Simulation summary

| Formula | Space group | System | Functional | Remark | Result |
|---|---|---|---|---|---|
| perfect crystal of bcc Mo | - | (111) planes pulled apart along their normal at 0 K, in-plane lattice constrained, no shear, smallest repeat cell with slip ruled out, positive for tension | DFT-r2SCAN | - | σn at ε = 0% -0.1 GPa; σn at ε = 3% 10.9 GPa; σn at ε = 6% 19.4 GPa; σn at ε = 9% 25.8 GPa; σn at ε = 12% 30.9 GPa; σn at ε = 15% 34.9 GPa |
| the reaction Rh(acac)2* → Rh(CH3C(O)CHC(CH2)O)(acac)* + H* on Si-terminated MnP-type RhSi(011) (axes b < a < c) | - | acac: acetylacetonate | rev-vdW-DF2 | this method missed its lab check | reaction barrier measured from the adsorbed reactant 0.72 eV |
| θ-Al2O3 | C2/m | N on O's site, charge 0, spin 1/2, on the O site with 3 Al at a mean 1.79 Å, about Cs symmetry, nucleus: Al with 3 O at 1.75 to 1.79 Å and 1 N at 1.82 Å, 1.82 Å from the atom with the most spin, mean of 2 alike | DD-PBE0 on HSE06 geometries | the isotropic part lacks core polarization | isotropic ²⁷Al HFCC -35.8 MHz; ²⁷Al dipolar hyperfine coupling b (A∥ = a_iso + 2b) -0.83 MHz |
| molybdenum silicide (MoSi2) | I4/mmm, No. 139 | random substitution of silicon by phosphorus, 12.2 defects per 100 lattice sites, i.e. 18% of the Si sublattice | DFT-PBEsol | - | density of states at the Fermi level 0.25 states/(eV atom) |
| clean C54 TiSi2(001) surface | - | C atom (bonded to O, and to 2 Si and Ti of the surface) of intact adsorbed CO, coverage 0.64 × 10¹⁴ cm⁻² | r²SCAN ΔSCF on r²SCAN+rVV10 geometries | not checked against measurements; the thin slab distorts; the surface is metastable, as it has a lower form | chemical shift of the carbon 1s binding energy relative to carbon bonded to oxygen in CO vapour, corrected by adding the work function of the adsorbate-free surface -8.60 eV; ΔBE_initial(C 1s) vs. C bonded to O in CO(g), with Φ of the adsorbate-free surface added -1.78 eV; final-state contribution to the C 1s core-level shift relative to C bonded to O in gas-phase CO, with the work function of the adsorbate-free surface added -6.82 eV |
| gas-phase reaction WO2Et2 → WO2Et + Et | - | - | a collision-limit estimate on ωB97M-V//PBE0-D3(BJ) | not checked against measurements | log10(k∞,max/s⁻¹) at 200 °C -14.5; log10(k∞,max/s⁻¹) at 300 °C -8.6; log10(k∞,max/s⁻¹) at 400 °C -4.4 |
| monoclinic HfO2 | P21/c | Si on Hf's site next to Sn on Hf's site, charge +1, C1 symmetry, local vibrational mode: the 3rd highest of 3, mainly a stretch of O-Si | DFT-r2SCAN | its lab check passed, but had no case like this; may lie within the host's longitudinal optical band | ²⁸Si→³⁰Si isotope shift of the harmonic frequency for the defect's Si atom -6.4 cm⁻¹; Δω_harm (¹⁶O → ¹⁸O at an O site 1.66 Å from the defect Si) -28.6 cm⁻¹ |
| a free-standing (011) film of 8 cation layers cut from monoclinic (P21/c) Hf0.5Zr0.5O2 | - | Hf and Zr in alternate planes, at +3% biaxial strain, bare | r²SCAN+rVV10 | not checked against measurements | ECN of cation layer 7 from the higher-vacuum-level face 6.2; ECN of cation layer 8 from the higher-vacuum-level face 5.0 |